First-principles data

r2SCAN+rVV10 predicts that Bi3Po4 (R-3m) has a net magnetic moment of 0.00 μB/atom. r2SCAN+U gives Ca4FeO5 (C2/m) (remark: the magnetic order is undecided) a net magnetic moment of 0.40 μB/atom. r2SCAN predicts that Ti3InO (Pm-3m) (remark: the magnetic order is undecided) has a net magnetic moment of 0.62 μB/atom. r2SCAN gives AcAl2N3 (Cmc2_1) a net magnetic moment of 0.00 μB/atom. r2SCAN+U predicts that Bi2NiO4 (P4/ncc) has a net magnetic moment of 0.00 μB/atom. r2SCAN gives Nb5MoB12 (R-3m) a net magnetic moment of 0.00 μB/atom. PBEsol gives Th2N (R-3m) a net magnetic moment of 0.00 μB/atom. r2SCAN gives SrMgIr2O6 (P-31m) a net magnetic moment of 0.00 μB/atom. r2SCAN gives Cu4AgSn (F-43m) a net magnetic moment of 0.00 μB/atom. r2SCAN gives VRuRh6Ir (Fmm2) a net magnetic moment of 0.00 μB/atom. r2SCAN+rVV10 gives Zr3SeS5 (Cm) a net magnetic moment of 0.00 μB/atom. r2SCAN gives Mg2B2O (R-3m) a net magnetic moment of 0.00 μB/atom.